First-principles data

1. substitutional defect P_W in an unsupported 2H-WSe2 sheet one monolayer thick: hybrid DFT (HSE06) (remark: such sites, shapes and spins missed their lab check) nearest-neighbour P–Se distance in charge state +1 2.36 Å, Bader partial charge on the P atom, cell charge +1 0.22 e, net magnetic moment from spin at q = 0 1 μ_B, nearest-neighbour P–Se distance in charge state 0 2.36 Å, Bader partial charge on the P atom, cell charge 0 0.24 e, net magnetic moment from spin at q = -1 0.0 μ_B
2. ordered Mg0.25Zn0.75Se (#215), P_Zn defect, ordered alloy: DFT (r2SCAN) nearest-neighbour P–Se distance, charge state +3 2.26 Å, off-center distance of the P dopant, charge state +3 0.04 Å, nearest-neighbour P–Se distance, charge state 0 2.45 Å, off-center distance of the P dopant, charge state 0 0.65 Å, nearest-neighbour P–Zn distance, charge state -1 2.39 Å, off-center distance of the P dopant, charge state -1 0.87 Å